We ran r2SCAN meta-GGA on interstitial O at the asymmetric 77° grain boundary (9 -5 -4 -3)/(-3 8 -5 -7) in hcp Ru (site ranked 22 of 116 from the most stable by a learned potential, 1.09 solute atoms per nm²) and found that its nearest-neighbor O-Ru distance (shortest) is 1.95 angstrom, its net Bader charge of the O solute atom is -0.99 e and its Voronoi volume of the oxygen solute atom is 10.8 Å^3.